Compound; Symmetry; System; Method; Result
FePt2Ni2 intermetallic; R3m; -; DFT (PBEsol); "density of states N(E) averaged over approximately EF ± 0.2 eV 1.193 states/eV per atom; spin polarisation near the Fermi level -62.37 %; isotropic shear modulus μ (Hill approximation) 104.3 GPa; Young's modulus (Voigt–Reuss–Hill average) 273.6 GPa; elastic tensor component C11 423.0 GPa; elastic tensor component C12 169.6 GPa"
ZrTiAg; -; (101) film, about 10 Å thick, with Zn for the outermost Ag; r2SCAN meta-GGA; "density of states N(E) averaged over approximately EF ± 0.2 eV 0.850 states/eV per atom; spin polarisation near the Fermi level 10.14 %; highest spin magnetic moment among all atomic sites 1.057 Bohr magnetons"
Mg3ZnAl3 intermetallic; P6_3/m; (10-11) surface plane, film thickness 7.7 Å; vdW-DF2; density of states N(E) averaged over approximately EF ± 0.2 eV 0.424 states/eV per atom
Y3Cu2Al intermetallic; P4/mmm; (110) surface plane, film thickness 4.9 Å; DFT-LDA; density of states N(E) averaged over approximately EF ± 0.2 eV 1.202 states/eV per atom
hafnium titanium vanadium selenide Hf2Ti2VSe10; C2/m; two-dimensional structure, 2-layer slab; r²SCAN+D3(BJ); "density of states N(E) averaged over approximately EF ± 0.2 eV 0.263 states/eV per atom; spin polarisation near the Fermi level 60.75 %; highest spin magnetic moment among all atomic sites 1.443 Bohr magnetons"
(11-20)-oriented InSSeZr surface; R3m; film thickness 3.6 Å; HSE06 hybrid DFT; density of states N(E) averaged over approximately EF ± 0.2 eV 0.327 states/eV per atom
(11-20)-oriented hcp Ni surface; -; film thickness 7.3 Å; WC; "density of states N(E) averaged over approximately EF ± 0.2 eV 1.640 states/eV per atom; spin polarisation near the Fermi level -80.26 %; highest spin magnetic moment among all atomic sites 0.795 Bohr magnetons"
yttrium aluminum nitride Y6Al2N; Fm-3m; -; r²SCAN+SOC; density of states N(E) averaged over approximately EF ± 0.2 eV 0.789 states/eV per atom
Mo2RhNi intermetallic; I4/mmm; (100) surface plane, film thickness 5.6 Å; rMS-RPBEl; density of states N(E) averaged over approximately EF ± 0.2 eV 1.099 states/eV per atom
hafnium tantalum carbide Hf2Ta2C3; R3m; -; BEEF-vdW; density of states N(E) averaged over approximately EF ± 0.2 eV 0.357 states/eV per atom
Co2CuSn4 intermetallic; R-3m; -; HSE03; density of states N(E) averaged over approximately EF ± 0.2 eV 0.408 states/eV per atom
Y2Ni2Sn; P4/mbm; (100) surface, 10.9 Å film; MS-B86bl; density of states N(E) averaged over approximately EF ± 0.2 eV 0.541 states/eV per atom
AsAuN2Ti4; P-6m2; -; rev-vdW-DF2; density of states N(E) averaged over approximately EF ± 0.2 eV 0.472 states/eV per atom
LaTa2Fe3 intermetallic; P4/mmm; (110) surface plane, film thickness 4.3 Å; r²SCAN+rVV10; "density of states N(E) averaged over approximately EF ± 0.2 eV 0.823 states/eV per atom; spin polarisation near the Fermi level -23.10 %; highest spin magnetic moment among all atomic sites 2.375 Bohr magnetons"
palladium selenide Pd5Se; C2/m; (010) surface plane, film thickness 10.8 Å; HISS; density of states N(E) averaged over approximately EF ± 0.2 eV 0.493 states/eV per atom
YAu2In; P63/mmc; -; HSE06 hybrid DFT; density of states N(E) averaged over approximately EF ± 0.2 eV 0.412 states/eV per atom